We ran vdW-DF-C09 on CuSrGe3 (I4mm, no. 107) and found that its ΔHf is -0.41 eV atom⁻¹. When Co2Ru3W (P-6m2, no. 187) is calculated with rMS-RPBEl, the ΔHf is 0.18 eV atom⁻¹. We ran PET-MAD-S 1.6 (machine-learned potential) on CaCuMgSi2 (I-4m2) and found that its ΔHf is -0.34 eV atom⁻¹. When Al5LaY4 (P4/mmm, no. 123) is calculated with DFT (LDA) (remark: doubtful: it includes the strain energy of another functional's geometry), the ΔHf is -0.42 eV atom⁻¹. We ran MACE-MPA-0 (machine-learned potential) on Ru4C2SSe (P-6m2, no. 187) and found that its ΔHf is 0.25 eV atom⁻¹. When BaSb2O6 (P4/mmm, no. 123) is calculated with MACE-MPA-0 (machine-learned potential), the ΔHf is -1.83 eV atom⁻¹. We ran DFT-r2SCAN on SrZrF6 (P312) and found that its ΔHf is -4.10 eV atom⁻¹. When NiRuLaCa (Amm2, no. 38) is calculated with optB88-vdW (remark: doubtful: it includes the strain energy of another functional's geometry), the ΔHf is -0.15 eV atom⁻¹. When NbTiGe4 (F222, no. 22) is calculated with TM, the ΔHf is -0.56 eV atom⁻¹. We ran PET-OMat-S (machine-learned potential) on YLiTe2 (P-3m1, no. 164) and found that its ΔHf is -1.32 eV atom⁻¹. When Co5TaTi4 (P4/mmm, no. 123) is calculated with MS-B86bl (remark: doubtful: it includes the strain energy of another functional's geometry), the ΔHf is -0.40 eV atom⁻¹. When Sn2ZrHfAs2 (P4mm, no. 99) is calculated with optPBE-vdW, the ΔHf is -0.47 eV atom⁻¹. When Na2KCsTe2 (P4mm, no. 99) is calculated with DFT-r2SCAN, the ΔHf is -1.21 eV atom⁻¹. We ran SCAN+rVV10 on CuNiLaSi (P-6m2, no. 187) (remark: doubtful: it includes the strain energy of another functional's geometry) and found that its ΔHf is -0.54 eV atom⁻¹. We ran mBEEF on ZrZnAg (I4mm) and found that its ΔHf is -0.17 eV atom⁻¹. We ran WC on YCaKF6 (P-6, no. 174) and found that its ΔHf is -3.78 eV atom⁻¹. We ran SCAN on Al2CaB2O7 (R32, no. 155) (remark: doubtful: it includes the strain energy of another functional's geometry) and found that its ΔHf is -3.15 eV atom⁻¹. When La4NiPt3Zn2 (Cm) is calculated with DFT-PBEsol, the ΔHf is -0.77 eV atom⁻¹. We ran DFT-PBEsol on Au2NaCsF8 (Imm2, no. 44) and found that its ΔHf is -1.69 eV atom⁻¹. When YSeCl (F-43m) is calculated with rSCAN, the ΔHf is -2.26 eV atom⁻¹. We ran DFT (LDA) on Cs5H3F2 (C2/m, no. 12) (remark: doubtful: it includes the strain energy of another functional's geometry) and found that its ΔHf is -1.29 eV atom⁻¹. When delafossite AlAgO2 (R-3m, no. 166) is calculated with r2SCAN+D4, the ΔHf is -2.27 eV atom⁻¹. We ran DFT-r2SCAN on Mg3ZrAu4 (Im-3m) and found that its ΔHf is -0.55 eV atom⁻¹. We ran DFT-r2SCAN on CsHS3 (P21, no. 4) and found that its ΔHf is -0.58 eV atom⁻¹.